| Formula | Symmetry | Theory | Remark | Result |
|---|---|---|---|---|
| monoclinic O6 Sb1 Sc1 Sr2 | #14 | DFT-r2SCAN | - | highest phonon frequency 779 cm-1; mean phonon frequency 326 cm-1; Debye temperature of the mean phonon frequency 626 K; widest phonon gap 89 cm-1; zero point energy 60.6 meV/atom; isochoric specific heat at 298 K 0.452 J/(g K) |
| monoclinic B4 Ba2 O11 Sc2 | #15 | DFT-r2SCAN | - | highest phonon frequency 1440 cm-1; mean phonon frequency 506 cm-1; Debye temperature of the mean phonon frequency 971 K; widest phonon gap 99 cm-1; zero point energy 94.1 meV/atom; isochoric specific heat at 298 K 0.527 J/(g K) |
| monoclinic Ag2 F6 Mn1 | #12 | r2SCAN+U | has imaginary modes | highest phonon frequency 647 cm-1; highest longitudinal phonon frequency at gamma 633 cm-1 |
| monoclinic calcium selenite | #14 | DFT-r2SCAN | - | highest phonon frequency 858 cm-1; highest longitudinal phonon frequency at gamma 858 cm-1; mean phonon frequency 344 cm-1; Debye temperature of the mean phonon frequency 659 K; widest phonon gap 200 cm-1; zero point energy 63.9 meV/atom |
| trigonal Ca1 Nb1 O6 Sb1 | #163 | DFT-r2SCAN | - | highest phonon frequency 728 cm-1; highest longitudinal phonon frequency at gamma 725 cm-1; mean phonon frequency 372 cm-1; Debye temperature of the mean phonon frequency 714 K; widest phonon gap 52 cm-1; zero point energy 69.3 meV/atom |
| trigonal Mo2 S1 Se3 | #156 | r2SCAN+rVV10 | - | highest phonon frequency 438 cm-1; mean phonon frequency 226 cm-1; Debye temperature of the mean phonon frequency 434 K; widest phonon gap 8 cm-1; zero point energy 42.1 meV/atom; isochoric specific heat at 298 K 0.291 J/(g K) |
| Ge3O4 | P42/mbc | DFT-r2SCAN | - | highest phonon frequency 704 cm-1; mean phonon frequency 348 cm-1; Debye temperature of the mean phonon frequency 668 K; widest phonon gap 0 cm-1; zero point energy 64.8 meV/atom; isochoric specific heat at 298 K 0.478 J/(g K) |
| Bi10Te3 | R-3m | r2SCAN+rVV10 | may be too low, without LO-TO splitting | highest phonon frequency 135 cm-1 |
| Ti2Fe3Sb2 | R3m | DFT-r2SCAN | may be too low, without LO-TO splitting | highest phonon frequency 290 cm-1 |
| orthorhombic Ca1 Nb2 O4 | #57 | DFT-r2SCAN | - | highest phonon frequency 716 cm-1; highest longitudinal phonon frequency at gamma 716 cm-1; mean phonon frequency 382 cm-1; Debye temperature of the mean phonon frequency 732 K; widest phonon gap 26 cm-1; zero point energy 71.0 meV/atom |
| CaLaPS | R3m | r2SCAN+rVV10 | - | highest phonon frequency 324 cm-1; highest longitudinal phonon frequency at gamma 324 cm-1; mean phonon frequency 181 cm-1; Debye temperature of the mean phonon frequency 347 K; widest phonon gap 0 cm-1; zero point energy 33.6 meV/atom |
| monoclinic Ag1 Cl8 Hg2 Rb2 | #12 | r2SCAN+rVV10 | - | highest phonon frequency 347 cm-1; highest longitudinal phonon frequency at gamma 346 cm-1; mean phonon frequency 126 cm-1; Debye temperature of the mean phonon frequency 242 K; widest phonon gap 42 cm-1; zero point energy 23.4 meV/atom |